Simulation summary

Compound	Space group	Case	Functional	Remark	Result
Cr4W	I4/m, No. 87	-	LDA	-	density of states within about 0.4 eV of the Fermi level 0.821 states/eV per atom
CaLa3Fe4O12	Pm	-	r2SCAN	-	density of states within about 0.4 eV of the Fermi level 0.225 states/eV per atom; spin polarisation near the Fermi level 0.61 %; largest spin moment on one atom 3.829 μB
V5Pt4Pd	P4/mmm	-	r2SCAN	-	density of states within about 0.4 eV of the Fermi level 0.794 states/eV per atom
Ta2TiSi2C5	P3m1	B substituting for C (next to 4 Si), 1 in 15	r²SCAN+SOC	-	density of states within about 0.4 eV of the Fermi level 0.247 states/eV per atom
TaPt	Pmma	-	r2SCAN	-	density of states within about 0.4 eV of the Fermi level 0.501 states/eV per atom
Ag2NbPd9	P4/mmm, No. 123	Pt atom occupying a Pd lattice site (site 1 of 4), 1 in every 18 substituted	r²SCAN+SOC	-	density of states within about 0.4 eV of the Fermi level 0.763 states/eV per atom
AgIn2	Fm-3m, No. 225	neutral N interstitial, simulation box of 24 atoms	optB88-vdW	-	density of states within about 0.4 eV of the Fermi level 0.388 states/eV per atom
HfTiMo2N2	Pm	-	r2SCAN	-	density of states within about 0.4 eV of the Fermi level 0.436 states/eV per atom
CuIr4Pt	Amm2, No. 38	-	r2SCAN	-	density of states within about 0.4 eV of the Fermi level 1.168 states/eV per atom
Ga4InRhY	P4/mmm, No. 123	neutral Y monovacancy, simulation box of 28 atoms	r²SCAN+SOC	-	density of states within about 0.4 eV of the Fermi level 0.318 states/eV per atom
MgP3Rh4Y2	C222, No. 21	Sb atom occupying a P lattice site (8-fold site), 1 in every 9 substituted	r2SCAN	-	density of states within about 0.4 eV of the Fermi level 0.429 states/eV per atom
AgAuTi2Zn4	P4/mmm, No. 123	-	SOGGA	-	density of states within about 0.4 eV of the Fermi level 0.886 states/eV per atom
AlFe2Hf	P4/mmm, No. 123	-	r2SCAN	-	density of states within about 0.4 eV of the Fermi level 0.668 states/eV per atom; spin polarisation near the Fermi level -65.73 %; largest spin moment on one atom 0.630 μB
B3SnTa4	P6_3/mmc, No. 194	neutral antisite Sn on the Ta sublattice (6-fold site), simulation box of 48 atoms	LDA	-	density of states within about 0.4 eV of the Fermi level 0.289 states/eV per atom
AgNi8Y3	R3m, No. 160	-	PBEsol	-	density of states within about 0.4 eV of the Fermi level 0.843 states/eV per atom
Al2CNSc6	I4/mmm, No. 139	Zn atom occupying an Al lattice site, 1 in every 6 substituted	PBEsol	-	density of states within about 0.4 eV of the Fermi level 0.394 states/eV per atom
ScIrCoB2	I-4m2	neutral Sc vacancy, 25-atom cell	AM05	-	density of states within about 0.4 eV of the Fermi level 0.498 states/eV per atom
HgPb3Sn2Te6	Pm, No. 6	P atom occupying a Te lattice site (next to 5 Pb and 1 Sn), 1 in every 12 substituted	HSE06	doubtful: the cells may differ in a second way, such as a distortion that only some of them made, so their differences needn't come from the stated change	density of states within about 0.4 eV of the Fermi level 0.241 states/eV per atom
Si3GeSn2	P3m1	P substituting for Sn (site 1 of 4), 1 in 12	HSE06	-	density of states within about 0.4 eV of the Fermi level 0.161 states/eV per atom
L12 AuCu3	Pm-3m	Cd substituting for Cu, 1 in 24	HSE06	doubtful	density of states within about 0.4 eV of the Fermi level 0.242 states/eV per atom
Mo15Nb	Pm-3m, No. 221	neutral antisite Nb on the Mo sublattice (site 4 of 4), simulation box of 32 atoms	rMS-RPBEl	-	density of states within about 0.4 eV of the Fermi level 0.554 states/eV per atom
Al4CuNi2	C2/m, No. 12	-	r2SCAN	-	density of states within about 0.4 eV of the Fermi level 0.302 states/eV per atom
NbRh	P4/mmm, No. 123	W atom occupying a Nb lattice site, 25% W doping	PBEsol	-	density of states within about 0.4 eV of the Fermi level 0.786 states/eV per atom
InNi3S2Sn	R-3m, No. 166	neutral antisite Sn on the In sublattice, simulation box of 28 atoms	LDA	-	density of states within about 0.4 eV of the Fermi level 0.529 states/eV per atom